Calculated properties

DFT-PBEsol run on HgMgS₂ (Pmc2₁, #26) finished: calculated minimum direct band gap = 1.194 eV
DFT-PBEsol run on ZnSiO3 (Pnc2), (010) surface, 10.8 Å film finished: calculated minimum direct band gap = 2.797 eV
DFT-HSE06 run on NaLuSe2 (R-3m), (11-20) surface, 4.0 Å film finished: calculated minimum direct band gap = 3.472 eV
DFT-HSE06 run on As₂CaSrZn (Cmc2₁, #36) finished: calculated minimum direct band gap = 1.427 eV